Computed values

Within MACE-MPA-0 (machine-learned potential), W3Mo4 (Fmm2, No. 42) (under an applied pressure of 2 GPa) is found to have a cell volume per atom of 15.7 A^3/atom. Hf2NbAl (Cmcm, No. 63) (-3% axial strain in the [001] direction) was studied in MACE-MPA-0 (machine-learned potential), where its cell volume per atom equals 18.9 A^3/atom. Within rev-vdW-DF2, CuIrI6 (C2/m, No. 12) is found to have a cell volume per atom of 32.0 A^3/atom. La4Zn2Ga (R-3m) was studied in r2SCAN+SOC, where its cell volume per atom equals 28.9 A^3/atom.